{"compound": "clean Co(0001)", "system": "surface Co atom (bonded to 9 Co, and to N of the adsorbate; 0.2 Å above the adsorbate-free surface's top heavy atom) beside intact adsorbed NH3, coverage 1.19 per nm²", "method": "PBEsol ΔSCF on r2SCAN+rVV10 geometries", "remark": "its calibration, in a metal, may not carry over; about the mean of a spin-split line", "core-level Co 2p3/2 binding energy (from the Fermi level, calibrated to one measured line) [eV]": 778.25}